When intermetallic Y2Rh3Au (R-3m) is calculated with r2SCAN, the real relative permittivity (n² − k²) at 633 nm is -1.9 and the imaginary permittivity ε″ at 633 nm is 27.